brownmillerite AlMnCa$_2$O$_5$, (010) surface plane by r²SCAN → r2SCAN molecular adsorption energy of H$_2$ -0.16 eV
Y2BiO2 (I4/mmm), (001) surface by r²SCAN → r2SCAN molecular adsorption energy of H$_2$ -0.23 eV
Ba3Ti3O8 (C2/m), (001) surface by r²SCAN → r2SCAN molecular adsorption energy of H$_2$ -0.11 eV
Ti$_6$Ge$_5$ (Ibam), (010) surface plane by r²SCAN → r2SCAN molecular adsorption energy of H$_2$ -0.39 eV
Ba2RuO3 (Immm), (001) surface by r²SCAN → r2SCAN molecular adsorption energy of H$_2$ -0.14 eV
TiSc$_4$N$_4$ (I4/m), (001) surface plane by r²SCAN → r2SCAN molecular adsorption energy of H$_2$ -0.08 eV
stannite copper magnesium tin selenide, (102) surface plane by r²SCAN → r2SCAN molecular adsorption energy of H$_2$ -0.10 eV
Hf$_4$MgN$_5$ (I4/m), (310) surface plane by r²SCAN → r2SCAN molecular adsorption energy of H$_2$ -0.11 eV